DFT results

Sc2InN3 in Immm (+1.2% biaxial strain in the (001) plane) was studied in PET-OMAD-S (machine-learned potential) (remark: without LO-TO splitting), where its highest-frequency Γ mode without LO–TO splitting equals 537 1/cm.

Within DFT (PBE), AuGaAl in F-43m (+4.5% biaxial strain in the (001) plane) is found to have a calculated band gap E_g of 0.00 eV.

LaTiTaO6 in Pna21 (-1.5% biaxial strain in the (001) plane) was studied in DFT (PBE) (remark: doubtful), where its direction-averaged hole mass m_h (harmonic mean) equals 1.915 m_0.

CdZnSSe in P3m1 (-2.25% biaxial strain in the (0001) plane, other dimensions held) was studied in Stillinger-Weber (force field) (remark: without LO-TO splitting), where its highest-frequency Γ mode without LO–TO splitting equals 445 1/cm.

Within PET-OMat-S (machine-learned potential), TaNbC2 in P4/mmm (-0.75% uniaxial strain along [110]) is found to have an atomic volume of 11.3 Å3/atom.

BaPbRu2O6 in Imm2 was studied in TPSS, where its magnetization M equals 0.40 μB per atom.

ZrO2 in Pca21 (+1% biaxial strain in the (001) plane, other dimensions held) was studied in DFT (LDA), where its direction-averaged hole mass m_h (harmonic mean) equals 1.905 m_0.

IrCoAl2 in P4/mmm was studied in rSCAN, where its D(E) averaged from about 0.2 eV below to about 0.2 eV above E_F equals 0.201 states/eV per atom, its average electron speed at the Fermi level equals 6.644 10⁵ m/s, its DOS spin polarization near E_F equals 39.89 % and its largest on-site spin moment equals 0.560 μB.

Measurements on unstrained MnTe (NiAs type, P63/mmc) find an ordered moment of 5 μB (for Mn). MnTe in P63/mmc (+1.5% shear strain between [0001] and [1-100]) was studied in rSCAN, where its largest on-site spin moment equals 4.013 μB.

Within DFT (LDA), Ti2CO2 in I-4m2 (at 3 GPa) is found to have a calculated band gap E_g of 0.68 eV.

shandite Co3InSnS2 (+2.25% shear strain between [11-20] and [0001]) was studied in GW (G₀W₀@PBE) (remark: doubtful: the step to a band edge, which was taken from another method's bands, may not hold here), where its calculated lowest direct band-gap energy E_dir equals 0.642 eV.

SrSnBi2 in I4/mmm (+0.8% uniaxial strain along [110]) was studied in DFT (PBEsol), where its mean transverse normal strain equals -0.288 %.

Within PET-OMat-S (machine-learned potential), Mg5HgS6 in P3m1 is found to have an elastic tensor component C44 of 18.01 GPa, a Poisson's ratio (Hill) of 0.345, a longitudinal sound speed in the polycrystalline material of 5.109 km/s, a polycrystalline transverse sound velocity of 2.488 km/s and a Debye temperature from elastic wave velocities of 289.6 K.

cubic ZrN (-1.6% uniaxial strain along [110]) was studied in DFT (PBEsol), where its frequency of the lowest Γ-point optical mode (negative values denote imaginary frequencies) equals 495.7 1/cm.

Within hybrid DFT (HSE06), KBiO2 in P4mm is found to have a calculated band gap E_g of 1.64 eV.

CuGaSe2 in P63/mmc (+1.5% biaxial strain in the (0001) plane) was studied in DFT (PBEsol), where its ε_zz (z normal to the (0001) plane) equals -0.517 %.